Simulation summary

Task: estimate the r²SCAN result for an O atom (bonded to 3 In and 1 Ga; 2.65 Å from the defect) at an O vacancy holding one H (charge -1; as H on metal; the missing O was bonded to 1 In, 1 Ga and 1 Zn; nearest metals Zn at 1.6 Å, In at 2.0 Å, Ga at 2.5 Å, Zn at 3.1 Å and Zn at 3.5 Å) in amorphous InGaZnO4 generated with a cooling rate of 270 K/ps (remark: not checked against measurements; a learned potential made the glass; it may ionize in a larger cell; metals trap two of the electrons, and in HSE06 such forms are almost never as stable as charge +1; includes a lasting rearrangement of the glass; without the cell's charged background, about 0.2 eV higher per unit of positive charge; with the core hole its sign may differ).
Answer: initial-state O 1s binding energy relative to the average for oxygen in the defect-free film 0.54 eV and O 1s binding energy shift without final-state effects, relative to the same atom in the absence of the defect 0.22 eV

Task: estimate the transition-state theory on HSE06-D3(BJ)//r2SCAN+rVV10 result for the reaction O-MoCl4* + NH3 → O-MoCl3(NH2)* + HCl (co-reactant's ligand exchange; following O-H* + MoCl5 → O-MoCl4* + HCl; the grafted Mo is bonded to one O of the surface) on α-cristobalite SiO2(101) with 4.9 single silanols per nm² (1.63 nm² cell) (remark: r2SCAN+rVV10 missed its lab check on barriers; the products lie above the transition state).
Answer: base-10 logarithm of the per-site rate (s⁻¹, per free site) of barrier crossing from the gas at 1 Torr and 400 °C 3.2, log₁₀ of the first-order rate constant for reaction from the adsorbed state, in s⁻¹, at 100 °C -2.9, log₁₀ of the first-order rate constant for reaction from the adsorbed state, in s⁻¹, at 200 °C 0.6, log₁₀ of the first-order rate constant for reaction from the adsorbed state, in s⁻¹, at 300 °C 3.0 and log₁₀ of the first-order rate constant for reaction from the adsorbed state, in s⁻¹, at 400 °C 4.6

Task: estimate the r²SCAN result for Li incorporated on the Ga sublattice (Li_Ga) in β-Ga2O3 (C2/m) (6-coordinate Ga site, mean Ga–O bond length 2.00 Å, spin-only moments 1 μB (charge -1) and 0 μB (charge -2), charge -1 in a higher-lying local minimum) (remark: the host also self-traps holes; such energies were too low in their lab check).
Answer: vertical emission energy for radiative hole capture at charge state -2 0.30 eV and vertical excitation energy from the VBM to the defect level, initial charge state -1 1.38 eV

Q: What does rev-vdW-DF2 give for the reaction CHOH* → CH* + OH* on Si-terminated tetragonal MoSi2(112) (remark: this method missed its lab check; the surface itself rearranges)?
A: The forward barrier Ea,fwd, referenced to the adsorbed reactant is 0.60 eV.

Task: estimate the r2SCAN+rVV10 result for fluorinated m-HfO2(001), with 7.6 bridging F per nm², after adsorbing 1.9 HF per nm² (surface unit cell of 1.05 nm²) (remark: the starting surface has a lower form).
Answer: initial-state mean Bader charge of the surface oxygen atoms that go on to bond 1 added H -1.22 e, mean net atomic charge (Bader) after modification, surface O with 1 added H neighbours -1.30 e, average initial length of the O–Hf back bonds left unbroken by the modification, for surface O atoms that bond to 1 added H 1.942 Å and average length of the unbroken O–Hf back bonds after surface modification, for surface O atoms with 1 added H attached 2.084 Å

Task: estimate the optB86b-vdW on r2SCAN geometries result for Ag in solid solution in hexagonal TiB2 (titanium boride) (P6/mmm) (rich limits from the elemental reference phases or the onset of spontaneous vacancy formation, neglecting secondary compound phases) (remark: the same calculation in r2SCAN missed its lab check; may not be converged with the cell's size; this route is in doubt).
Answer: equilibrium activation energy for diffusion by the Ti vacancy mechanism, relative to its most stable site (Ti-rich limit) 11.37 eV and activation energy for Ti-vacancy-mediated diffusion at equilibrium under B-rich conditions, referenced to the most stable site 6.99 eV

Task: estimate the r²SCAN result for an O vacancy with added 2 H near the interface of HfO2/SiO2 on Si0.75Ge0.25(001) strained to Si (a-SiO2 region, distance d = 0.1 Å from interface 1, SiO2 on the top Si0.75Ge0.25(001) face) (remark: one site in one model; one charge is only metastable; the passivant doesn't stay bonded at the defect; the same calculation in HSE06 missed its lab check).
Answer: +1/0 CTL relative to the Si0.75Ge0.25 VBM -2.80 eV

Q: What does PBEsol on r2SCAN+rVV10 geometries give for a free-standing (110)-cut membrane of rutile-structured TiO2 (P42/mnm) comprising 4 cationic layers ((2×1) surface cell of 38 Å², 1 NH3 adsorbed per side) (remark: not checked against measurements)?
A: The specific surface energy (mean of both faces, relative to the crystal and free NH3 at 0 K) is 0.10 J/m2 and the ΔE per adsorbed NH3 with respect to the clean film (negative when adsorption is favored) is -1.018 eV.

Q: What does DD-RSH-CAM give for Sn on Si's site in FeSi-type RuSi (P213)?
A: The Sn–Ru nearest-neighbour bond length for charge 0 is 2.52 Å, the Sn off-site displacement, q = 0 is 0.06 Å, the Sn–Ru nearest-neighbour bond length for charge -1 is 2.54 Å and the Sn off-site displacement, q = -1 is 0.03 Å.

Q: What does transition-state theory on r2SCAN+rVV10 give for the reaction Et* → CH2=CH2* + H* (ligand's decomposition on a metal; following C2H6 → Et* + H) on clean Mo(110) (surface cell area 1.12 nm²)?
A: The log10 of k in 1/s for the activated step at a temperature of 100 °C is 10.3, the log10 of k in 1/s for the activated step at a temperature of 200 °C is 10.9, the log10 of k in 1/s for the activated step at a temperature of 300 °C is 11.3 and the log10 of k in 1/s for the activated step at a temperature of 400 °C is 11.6.

Q: What does harmonic transition-state theory on r2SCAN+rVV10//rev-vdW-DF2 give for CH3CHCH_ads → CH2CHCH_ads + H_ads on silicon-terminated NiSi2(111) (remark: the same calculation in rev-vdW-DF2 missed its lab check on barriers)?
A: The 200 °C forward rate constant, log10(k/s⁻¹) is 1.3, the 300 °C forward rate constant, log10(k/s⁻¹) is 3.2, the 400 °C forward rate constant, log10(k/s⁻¹) is 4.4 and the log10(k_rev/s⁻¹) at 300 °C, per site at unit coverages is 3.0.

Q: What does ωB97M-V//r2SCAN+rVV10 give for HfCl4 adsorbed on H-passivated 4H-SiC(0001) with one H atom per top-layer Si (0.98 nm² surface unit cell) (remark: not checked against measurements; on the hexagonally stacked one of this polytype's two terraces)?
A: The ΔE_ads for the molecularly adsorbed state (negative = stable) is -0.40 eV.

Q: What does PBEsol give for Pca2₁ HfO2 with 6.25% Al on cation sites, compensated by vacancies on 1.56% of O sites (film orientation (001), -2% biaxial strain, Hf30Al2O63 simulation cell, one quasi-random structure) (remark: not checked against measurements)?
A: The mean static dielectric constant at fixed strain is 22.6, the clamped out-of-plane dielectric constant of the film (static) is 25.9, the ε∞ (mean) is 5.05, the κ along the long axis a (static, fixed strain) is 19.2, the static relative permittivity εr along the b axis at constant strain is 22.5 and the low-frequency dielectric constant along [001], the polar axis, at constant strain is 25.9.

Task: estimate the r²SCAN result for monoclinic Hf0.5Zr0.5O2, space group P21/c, with Al on 6.25% and Ta on 6.25% of cation sites (σ = 0, single SQS configuration, Hf14Zr14Al2Ta2O64) (remark: not checked against measurements).
Answer: ε∞ (mean) 4.68

Q: What does LDA give for zinc-blende-type AlN alloyed with Mg and Hf at cation fractions of 12.5% and 12.5%, respectively (σ = 0, single SQS configuration, Al36Mg6Hf6N48) (remark: the same calculation in HSE06 missed its lab check)?
A: The calculated Eg (counting any defect levels) is 2.13 eV.

Q: What does r2SCAN + spin-orbit coupling + Boltzmann transport give for cubic intermetallic Li2AuGa (F-43m) (remark: the same calculation in r2SCAN missed its lab check)?
A: The carrier mean free path of the electrons at 295 K, as the ρλ product over the electron-phonon resistivity is 10.2 nm and the current-weighted electron mean free path at 295 K is 10.5 nm.